First-principles data

According to r²SCAN+U, Ag2MnF8 (C2/m, monoclinic) has a c-axis hole mass m_h,c of 1.8 m_e and an effective mass of holes in the b direction of 2.2 m_e. At the HSE06 level, Cs3Np3SnS8 (R-3m, rhombohedral) shows a calculated band gap E_g of 0.00 eV. According to r2SCAN, CaPd3Bi3 (C2/m, monoclinic) has a number of electrons in occupied 4d states per Pd atom of 9.4, an E_F-referenced center of mass of the occupied Pd 4d partial DOS of -2.93 eV, a number of electrons in occupied 6s states per Bi atom of 1.8, an E_F-referenced center of mass of the occupied Bi 6s partial DOS of -11.03 eV, a number of electrons in occupied 6p states per Bi atom of 3.4 and an E_F-referenced center of mass of the occupied Bi 6p partial DOS of -3.09 eV. According to r2SCAN, Na3Cr3TaSe8 (R-3m, rhombohedral) has an average Bader charge of Na of 0.86 e, an average Bader charge of Cr of 1.27 e, an average Bader charge of Ta of 1.90 e and an average Bader charge of Se of -1.03 e. According to r2SCAN, Ca(SCN)2 (C2/c, monoclinic) has a number of electrons in occupied 2p states per C atom of 2.1, a C 2p-band center vs. VBM (occupied states) of -4.27 eV, a number of electrons in occupied 2p states per N atom of 3.8, a N 2p-band center vs. VBM (occupied states) of -3.63 eV, a number of electrons in occupied 3p states per S atom of 4.3 and a S 3p-band center vs. VBM (occupied states) of -2.22 eV. At the r²SCAN+rVV10 level, Zn3PBr2F (Pm) shows an effective mass of holes in the b direction of 0.18 m_e, a hole mass along an axis tilted 2° from [10−1] of 2.2 m_e and a hole mass along an axis tilted 6° from [101] of 2.9 m_e. According to HSE06, CaAlAtO6 (P-31c, trigonal) has a calculated smallest direct gap of 3.13 eV, a calculated E_gap with SO coupling of 3.07 eV and a calculated SOC-corrected minimum direct gap of 3.17 eV. At the r2SCAN level, VCoNiAl (F-43m, cubic) shows a mean Bader atomic volume of vanadium of 9.9 Å3, a mean Bader atomic volume of cobalt of 15.8 Å3, a mean Bader atomic volume of nickel of 16.1 Å3 and a mean Bader atomic volume of aluminum of 6.1 Å3.